Computed values

r2SCAN+rVV10 predicts that amorphous lanthanum zirconium germanium oxide (Zr/(La+Zr+Ge) = 0.4, Ge/(La+Zr+Ge) = 0.07) (remark: a learned potential made the glass) has a dens. of 5.906 g/cm^3, a modulus of elasticity of 101 GPa, a mean coordination of the cations of 6.51, a mean nearest-neighbour bond distance of 2.323 angstrom and a ΔE_form of -3.60 eV/atom.
r2SCAN+rVV10 gives a-SiAlON (37.7 at.% Si, 3.7 at.% Al, 13.5 at.% O and 45.1 at.% N) (remark: a learned potential made the glass) a dens. of 3.011 g/cm^3, a modulus of elasticity of 227 GPa, a mean coordination of the cations of 4.03, a mean nearest-neighbour bond distance of 1.734 angstrom and a ΔE_form of -1.46 eV/atom.